Computed values

r2SCAN ΔSCF on r2SCAN+rVV10 geometries gives a surface Hf atom (bonded to 5 O and F, and to F of the adsorbate; 3.2 Å below the adsorbate-free surface's top heavy atom) beside reacted HF (split into F (on Hf) and H (on O)) on amorphous HfO2 with 6.7 F per nm² (coverage 0.84 per nm²) (remark: its lab check passed, but had no case like this; one small patch, and a learned potential made the glass; the surface is metastable, as it has a lower form; other products may be lower; less sure for a transition metal in a compound) a Hf 4f7/2 chemical shift referenced to the substrate's own Hf 4f7/2 line of 0.51 eV, an initial-state contribution to the Hf 4f7/2 core-level shift relative to the substrate peak of 0.23 eV and a final-state relaxation term in BE(Hf 4f7/2) − BE(substrate Hf 4f7/2) of 0.28 eV.